Relaxed structures from a DFT study of C on P's site at the Ga core of the 30° Shockley partial in GaP (F-43m)

They can include metastable forms and reference structures, such as a clean host or a free molecule. Learned potentials proposed many of the starting structures, and made any amorphous part.

The defect in the dipole's cell (CGa288P287, charge -1), relaxed in r2SCAN:
576
Lattice="20.6184 -18.908 0.9328 19.5518 18.908 -0.8187 0 0 15.4207" pbc="T T T"
P 12.013 9.056 -0.349
Ga 27.621 9.824 -0.27
P 16.534 5.898 -0.175
Ga 25.448 6.659 -0.197
P 18.74 9.033 -0.155
P 25.413 9.021 -0.197
Ga 14.259 9.831 -0.224
P 14.283 12.195 -0.198
P 21.075 2.74 -0.068
Ga 16.601 3.541 -0.111
P 23.226 5.882 -0.145
Ga 18.769 6.673 -0.144
Ga 20.969 9.812 -0.149
P 20.969 12.173 -0.114
Ga 16.525 12.973 -0.124
Ga 23.19 12.955 -0.14
P 23.211 15.316 -0.068
Ga 21.187 0.38 0.042
P 16.589 15.333 -0.039
Ga 18.828 16.133 -0.013
P 12.471 -0.44 0.142
Ga 14.628 0.399 0.053
Ga 25.838 -2.72 0.201
P 30.41 -3.372 0.308
Ga 12.492 -2.808 0.28
Ga 10.315 -6.062 0.456
Ga 30.405 -5.761 0.451
P 10.345 -3.745 0.46
P 8.068 -6.74 0.576
Ga 5.861 -2.791 0.693
Ga 32.666 -2.697 0.828
P 5.904 -0.412 0.827
Ga 3.754 0.425 0.933
P 39.634 -0.406 1.065
Ga 37.425 0.394 1.122
P 32.871 -0.355 1.247
P 4.056 2.775 1.16
Ga 6.325 3.548 1.221
P 6.384 5.911 1.318
Ga 33.159 3.596 1.45
P 33.199 5.949 1.484
Ga 8.638 6.675 1.497
Ga 10.89 9.886 1.548
P 9.213 -0.601 1.62
P 10.985 2.701 1.626
P 30.949 2.888 1.614
Ga 28.758 6.722 1.617
P 28.742 9.071 1.638
Ga 13.213 3.536 1.732
Ga 26.643 3.49 1.74
P 13.161 5.898 1.657
P 26.569 5.869 1.713
Ga 15.402 6.681 1.738
P 15.385 9.043 1.717
Ga 24.304 9.803 1.739
P 28.887 -0.385 1.789
P 17.726 2.747 1.84
P 24.418 2.739 1.829
Ga 19.955 3.527 1.847
P 19.887 5.887 1.792
Ga 22.114 6.664 1.783
P 22.081 9.025 1.775
Ga 17.622 9.821 1.771
P 17.635 12.183 1.806
P 24.295 12.164 1.77
Ga 19.866 12.968 1.825
Ga 24.583 0.38 1.895
P 19.916 15.33 1.907
Ga 22.142 16.128 1.889
P 15.651 -0.398 2.034
P 22.351 -0.401 1.958
Ga 11.305 0.377 1.996
Ga 17.865 0.392 1.99
P 18.006 -16.144 2.129
Ga 20.227 -15.345 2.095
P 20.238 -3.541 2.104
Ga 15.778 -2.758 2.134
Ga 22.466 -2.757 2.1
P 20.294 -12.983 2.169
Ga 15.859 -12.185 2.228
Ga 22.524 -12.194 2.177
P 15.867 -9.827 2.25
P 22.55 -9.831 2.202
Ga 18.087 -9.044 2.206
Ga 24.787 -9.043 2.243
P 18.068 -6.684 2.188
P 24.783 -6.682 2.214
Ga 20.293 -5.899 2.169
P 13.572 -3.561 2.225
P 26.986 -3.521 2.176
Ga 29.228 -2.684 2.197
Ga 30.927 0.62 2.234
Ga 13.611 -5.923 2.266
Ga 27.02 -5.876 2.277
Ga 9.189 -2.89 2.312
P 29.278 -9.852 2.385
Ga 11.417 -9.081 2.377
P 11.403 -6.728 2.403
P 31.526 -6.64 2.421
Ga 6.957 -5.964 2.517
P 6.973 -3.61 2.567
Ga 7.211 0.393 2.635
Ga 33.78 -5.901 2.651
P 33.834 -3.542 2.734
Ga 36.096 -2.776 2.83
P 2.727 -0.409 2.866
Ga 0.526 0.402 2.924
P 36.334 -0.418 3.038
Ga 34.139 0.361 3.14
P 7.496 2.713 3.136
P 34.245 2.753 3.339
Ga 32.095 6.715 3.432
Ga 9.777 3.452 3.478
P 9.772 5.843 3.457
P 29.858 6.014 3.547
P 12.011 9.055 3.505
Ga 29.89 3.688 3.556
Ga 12.011 6.676 3.557
Ga 25.459 6.657 3.648
Ga 14.255 9.834 3.632
Ga 27.634 9.826 3.584
P 14.35 2.746 3.703
P 27.733 2.746 3.688
Ga 16.591 3.53 3.748
P 16.529 5.891 3.682
P 23.235 5.882 3.707
Ga 18.765 6.67 3.713
P 18.741 9.032 3.7
P 25.421 9.022 3.653
Ga 20.972 9.814 3.707
P 14.274 12.2 3.66
P 20.979 12.178 3.741
Ga 16.517 12.973 3.736
Ga 23.205 12.964 3.715
Ga 27.816 0.362 3.767
P 21.083 2.741 3.782
Ga 23.304 3.52 3.753
P 16.571 15.334 3.828
P 23.256 15.332 3.785
Ga 18.808 16.13 3.848
P 19.014 -0.401 3.905
P 25.614 -0.406 3.885
Ga 14.477 0.394 3.933
Ga 21.229 0.383 3.878
P 21.328 -16.138 4.018
Ga 23.566 -15.339 4.027
Ga 19.118 -2.758 4.022
P 12.232 -0.416 4.041
Ga 16.897 -15.351 4.075
P 16.959 -12.985 4.14
P 23.638 -12.978 4.108
Ga 19.18 -12.196 4.105
P 19.198 -9.833 4.131
Ga 21.426 -9.047 4.126
P 21.412 -6.687 4.106
Ga 16.953 -5.906 4.117
Ga 23.646 -5.904 4.126
P 16.902 -3.547 4.057
P 23.593 -3.547 4.051
Ga 12.439 -2.771 4.14
Ga 25.829 -2.754 4.073
Ga 25.881 -12.194 4.169
P 25.915 -9.828 4.185
Ga 14.757 -9.053 4.189
P 14.738 -6.697 4.178
P 28.172 -6.659 4.233
P 30.441 -3.437 4.22
P 12.545 -9.848 4.273
Ga 28.159 -9.034 4.287
Ga 10.26 -5.906 4.319
Ga 30.414 -5.82 4.322
P 10.221 -3.512 4.33
P 8.061 -6.724 4.432
Ga 5.934 -2.791 4.542
P 6.182 -0.422 4.638
Ga 32.725 -2.732 4.67
Ga 30.997 0.618 4.716
Ga 3.933 0.397 4.757
P 39.572 -0.408 4.941
Ga 37.368 0.396 5.015
P 4.086 2.76 5.005
P 33.05 -0.413 5.085
Ga 6.343 3.535 5.062
P 6.392 5.902 5.163
Ga 33.179 3.6 5.291
P 33.204 5.951 5.343
Ga 8.641 6.67 5.346
P 30.984 2.861 5.439
Ga 10.892 9.872 5.409
P 10.941 2.677 5.506
P 13.147 5.884 5.517
Ga 28.759 6.722 5.502
P 28.742 9.071 5.502
Ga 13.193 3.514 5.597
Ga 26.618 3.524 5.612
P 19.891 5.884 5.645
P 26.56 5.89 5.58
Ga 15.393 6.672 5.593
Ga 22.118 6.66 5.636
P 15.38 9.036 5.57
P 22.081 9.021 5.629
Ga 17.62 9.817 5.624
Ga 24.305 9.792 5.593
P 24.291 12.153 5.629
P 29.05 -0.345 5.711
P 17.734 2.747 5.691
P 24.405 2.74 5.693
Ga 19.962 3.525 5.701
P 17.636 12.179 5.658
Ga 19.867 12.967 5.676
Ga 22.148 16.134 5.729
P 15.677 -0.403 5.83
P 22.308 -0.408 5.837
Ga 17.887 0.391 5.81
Ga 24.516 0.38 5.806
P 19.921 15.33 5.752
P 17.991 -16.143 5.992
Ga 20.216 -15.344 5.956
P 20.288 -12.982 6.026
Ga 22.518 -12.189 6.035
P 18.064 -6.685 6.049
Ga 20.289 -5.903 6.029
P 13.575 -3.566 6.046
P 20.232 -3.545 5.965
P 26.995 -3.517 6.039
Ga 15.78 -2.762 5.972
Ga 22.459 -2.763 5.961
Ga 11.174 0.368 6.045
Ga 15.864 -12.184 6.084
P 15.867 -9.826 6.11
P 22.548 -9.828 6.058
Ga 18.086 -9.045 6.064
Ga 24.786 -9.042 6.101
P 24.785 -6.68 6.07
Ga 13.616 -5.927 6.106
Ga 27.026 -5.879 6.135
Ga 29.236 -2.676 6.07
P 29.279 -9.859 6.24
Ga 11.418 -9.085 6.201
P 11.407 -6.734 6.195
P 31.527 -6.66 6.293
Ga 6.951 -5.977 6.384
Ga 9.156 -2.889 6.38
Ga 33.777 -5.902 6.519
P 6.949 -3.627 6.46
P 33.82 -3.541 6.62
Ga 36.079 -2.765 6.7
P 2.756 -0.401 6.658
Ga 0.548 0.402 6.736
Ga 7.08 0.411 6.689
P 36.25 -0.401 6.937
P 7.459 2.741 7.014
P 9.154 -0.595 7.065
Ga 34.029 0.414 7.075
P 34.225 2.781 7.211
Ga 9.754 3.471 7.348
P 9.764 5.854 7.316
Ga 32.084 6.716 7.29
Ga 29.899 3.563 7.414
P 29.874 5.931 7.399
Ga 12.007 6.679 7.417
P 12.01 9.058 7.368
Ga 27.623 9.819 7.442
P 27.711 2.756 7.547
P 16.535 5.897 7.535
Ga 25.451 6.651 7.522
P 25.415 9.014 7.514
Ga 14.258 9.83 7.488
P 14.281 12.195 7.516
Ga 27.885 0.4 7.638
P 14.373 2.745 7.555
P 21.077 2.738 7.643
Ga 16.602 3.54 7.599
Ga 23.299 3.519 7.621
P 23.228 5.879 7.567
Ga 18.769 6.672 7.566
P 18.741 9.032 7.554
Ga 20.97 9.81 7.561
P 20.969 12.172 7.596
Ga 16.523 12.974 7.588
Ga 23.19 12.953 7.568
P 23.211 15.315 7.642
P 25.665 -0.398 7.725
P 16.586 15.334 7.675
Ga 18.826 16.133 7.699
P 18.975 -0.4 7.773
Ga 14.629 0.399 7.762
Ga 21.198 0.379 7.757
P 21.335 -16.14 7.865
Ga 16.891 -15.351 7.941
Ga 23.573 -15.343 7.871
P 16.884 -3.543 7.914
P 23.597 -3.544 7.907
Ga 19.103 -2.758 7.879
Ga 25.832 -2.75 7.936
P 12.472 -0.44 7.852
P 16.956 -12.985 8
P 23.64 -12.982 7.955
Ga 19.177 -12.197 7.964
Ga 25.885 -12.205 8.018
P 19.199 -9.834 7.987
P 25.914 -9.837 8.039
Ga 14.744 -9.053 8.046
Ga 21.426 -9.047 7.984
P 14.722 -6.693 8.037
P 21.414 -6.687 7.962
Ga 16.941 -5.904 7.975
Ga 23.647 -5.902 7.983
Ga 12.492 -2.808 7.99
P 12.524 -9.832 8.13
Ga 28.157 -9.041 8.143
P 28.165 -6.666 8.093
P 30.422 -3.446 8.081
Ga 10.315 -6.063 8.166
Ga 30.405 -5.825 8.185
P 10.345 -3.746 8.171
P 8.069 -6.744 8.286
Ga 5.862 -2.791 8.402
Ga 32.684 -2.692 8.545
P 5.905 -0.412 8.538
Ga 3.755 0.424 8.645
P 39.623 -0.406 8.783
Ga 37.409 0.391 8.85
P 4.056 2.774 8.871
Ga 6.326 3.548 8.932
P 32.824 -0.351 8.964
P 6.383 5.91 9.031
Ga 33.144 3.587 9.174
P 33.193 5.941 9.199
Ga 8.637 6.673 9.21
P 9.214 -0.601 9.33
P 10.985 2.701 9.336
Ga 28.761 6.709 9.335
P 28.743 9.062 9.349
Ga 10.889 9.884 9.271
P 30.944 2.85 9.36
Ga 13.214 3.536 9.443
P 13.161 5.898 9.368
P 26.566 5.873 9.442
Ga 15.402 6.681 9.448
P 15.385 9.042 9.428
Ga 24.304 9.803 9.448
P 17.726 2.746 9.55
Ga 26.637 3.498 9.513
P 19.887 5.885 9.502
Ga 22.114 6.663 9.495
P 22.081 9.024 9.485
Ga 17.623 9.821 9.48
P 17.636 12.182 9.516
P 24.295 12.163 9.478
Ga 19.867 12.967 9.534
P 28.847 -0.396 9.64
P 24.414 2.738 9.553
Ga 19.955 3.526 9.56
P 19.917 15.329 9.617
Ga 22.142 16.128 9.598
P 15.651 -0.399 9.743
P 22.345 -0.403 9.687
Ga 11.305 0.377 9.706
Ga 17.866 0.391 9.7
Ga 24.573 0.38 9.665
P 18.001 -16.147 9.845
Ga 20.223 -15.348 9.808
P 20.232 -3.544 9.814
Ga 15.777 -2.759 9.844
Ga 22.459 -2.76 9.815
P 20.29 -12.986 9.881
Ga 15.854 -12.191 9.941
Ga 22.521 -12.197 9.889
P 22.546 -9.835 9.914
Ga 18.084 -9.047 9.917
P 18.065 -6.687 9.899
P 24.774 -6.689 9.926
Ga 20.29 -5.902 9.882
P 13.571 -3.562 9.935
P 26.97 -3.533 9.904
Ga 29.21 -2.699 9.932
P 15.864 -9.832 9.961
Ga 24.782 -9.049 9.955
Ga 13.61 -5.924 9.977
Ga 27.01 -5.887 9.993
Ga 9.189 -2.89 10.022
P 29.277 -9.854 10.101
Ga 11.416 -9.084 10.089
P 11.403 -6.73 10.114
Ga 30.897 0.597 10.083
P 31.521 -6.641 10.161
Ga 6.957 -5.964 10.226
P 6.974 -3.61 10.276
Ga 7.213 0.393 10.345
Ga 33.779 -5.901 10.366
P 33.831 -3.542 10.454
Ga 36.092 -2.774 10.545
P 2.727 -0.409 10.576
Ga 0.526 0.402 10.634
P 36.291 -0.414 10.762
P 7.497 2.713 10.847
Ga 34.077 0.356 10.876
P 34.236 2.746 11.056
Ga 32.089 6.707 11.148
Ga 9.778 3.452 11.189
P 9.773 5.842 11.169
P 12.012 9.054 11.221
Ga 29.87 3.664 11.295
P 29.856 5.997 11.265
Ga 12.011 6.675 11.27
Ga 14.257 9.834 11.343
Ga 27.633 9.828 11.292
P 14.35 2.745 11.413
P 27.736 2.685 11.429
P 16.529 5.89 11.391
P 23.233 5.883 11.42
Ga 18.765 6.67 11.423
Ga 25.454 6.669 11.368
P 18.742 9.031 11.409
P 25.418 9.031 11.365
Ga 20.972 9.814 11.416
P 14.276 12.2 11.371
P 20.98 12.178 11.45
Ga 16.519 12.973 11.445
Ga 23.205 12.965 11.423
P 21.08 2.741 11.496
Ga 16.591 3.53 11.458
Ga 23.301 3.52 11.477
P 16.573 15.333 11.536
P 23.256 15.332 11.494
P 19.007 -0.402 11.619
P 25.643 -0.403 11.634
Ga 14.476 0.393 11.642
Ga 21.22 0.383 11.6
Ga 18.809 16.129 11.557
P 21.329 -16.138 11.728
Ga 23.566 -15.338 11.738
Ga 19.115 -2.76 11.734
Ga 16.889 -15.356 11.79
P 23.639 -12.977 11.819
Ga 19.175 -12.199 11.817
P 19.195 -9.835 11.842
Ga 21.423 -9.048 11.838
P 21.409 -6.689 11.818
Ga 16.951 -5.908 11.829
Ga 23.643 -5.904 11.841
P 16.9 -3.549 11.767
P 23.58 -3.55 11.763
Ga 12.439 -2.771 11.85
Ga 25.808 -2.75 11.803
P 12.231 -0.416 11.751
Ga 27.909 0.257 11.751
P 16.954 -12.99 11.853
Ga 25.881 -12.191 11.881
P 25.916 -9.824 11.896
Ga 14.754 -9.058 11.901
P 14.736 -6.7 11.889
P 28.169 -6.651 11.947
P 12.543 -9.854 11.985
Ga 28.159 -9.028 12.001
Ga 10.26 -5.905 12.03
P 10.221 -3.511 12.04
P 30.418 -3.388 11.951
P 8.061 -6.723 12.14
Ga 30.396 -5.779 12.052
Ga 5.934 -2.79 12.251
P 6.184 -0.421 12.347
Ga 32.715 -2.716 12.386
Ga 3.935 0.398 12.465
P 39.57 -0.409 12.648
Ga 30.742 0.487 12.62
Ga 37.365 0.395 12.719
P 4.087 2.761 12.715
P 32.942 -0.395 12.817
Ga 6.344 3.537 12.772
P 6.394 5.904 12.873
Ga 33.15 3.568 13.005
P 33.193 5.928 13.054
Ga 8.642 6.674 13.057
Ga 10.891 9.884 13.119
P 10.942 2.676 13.216
P 30.961 2.805 13.165
P 13.149 5.881 13.227
Ga 28.753 6.731 13.207
P 28.74 9.078 13.21
Ga 13.193 3.512 13.308
Ga 26.629 3.527 13.318
P 26.557 5.894 13.289
Ga 15.394 6.672 13.303
Ga 22.115 6.663 13.346
P 15.382 9.035 13.28
P 22.08 9.024 13.34
Ga 17.621 9.817 13.334
Ga 24.302 9.799 13.304
P 24.29 12.158 13.34
C 29.01 -0.336 13.38
P 17.731 2.747 13.402
P 24.41 2.737 13.405
Ga 19.958 3.526 13.412
P 19.888 5.886 13.356
P 17.638 12.178 13.367
Ga 19.869 12.967 13.385
Ga 22.149 16.134 13.438
P 15.673 -0.404 13.54
Ga 17.881 0.391 13.521
Ga 24.518 0.368 13.534
P 19.923 15.33 13.461
P 22.304 -0.407 13.553
P 17.994 -16.144 13.701
Ga 20.217 -15.342 13.665
P 20.291 -12.979 13.736
Ga 22.521 -12.183 13.745
Ga 20.287 -5.904 13.74
P 20.228 -3.546 13.677
P 27.026 -3.461 13.738
Ga 15.78 -2.763 13.683
Ga 22.454 -2.762 13.675
Ga 29.186 -2.329 13.666
Ga 15.852 -12.195 13.795
P 15.862 -9.834 13.821
P 22.555 -9.82 13.769
Ga 18.082 -9.049 13.775
Ga 24.794 -9.024 13.811
P 18.062 -6.689 13.76
P 24.801 -6.658 13.781
Ga 13.615 -5.927 13.817
Ga 27.045 -5.829 13.843
P 13.575 -3.567 13.756
Ga 11.174 0.367 13.756
Ga 11.417 -9.083 13.91
P 11.406 -6.732 13.905
P 29.281 -9.854 13.951
P 31.526 -6.644 14.002
Ga 6.95 -5.975 14.093
Ga 9.156 -2.888 14.09
Ga 33.778 -5.895 14.226
P 6.949 -3.626 14.17
P 33.821 -3.536 14.327
Ga 36.079 -2.766 14.406
P 2.76 -0.401 14.366
Ga 0.553 0.403 14.44
Ga 7.08 0.411 14.399
P 36.253 -0.403 14.639
P 7.459 2.741 14.724
P 9.154 -0.594 14.776
Ga 34.03 0.406 14.757
P 34.231 2.774 14.915
Ga 28.062 0.327 15.038
P 9.765 5.855 15.026
Ga 32.086 6.72 14.996
Ga 9.754 3.472 15.058
Ga 29.888 3.597 15.093
P 29.871 5.955 15.105
Ga 12.008 6.678 15.125
P 27.737 2.709 15.217
P 14.373 2.745 15.266
Ga 23.298 3.521 15.321
P 25.752 -0.372 15.406
P 18.968 -0.4 15.483
P 21.338 -16.138 15.573
Ga 16.892 -15.35 15.647
Ga 23.576 -15.34 15.58
P 16.884 -3.543 15.625
P 23.606 -3.534 15.615
Ga 19.103 -2.757 15.591
P 16.957 -12.985 15.708
P 23.644 -12.978 15.665
Ga 19.178 -12.195 15.672
Ga 25.888 -12.198 15.728
P 19.201 -9.832 15.697
P 25.92 -9.827 15.747
Ga 21.429 -9.043 15.693
P 14.722 -6.691 15.747
P 21.42 -6.683 15.671
Ga 16.941 -5.904 15.685
Ga 23.654 -5.891 15.69
P 12.526 -9.828 15.839
Ga 14.745 -9.051 15.755
Ga 28.162 -9.023 15.85
P 28.176 -6.644 15.796
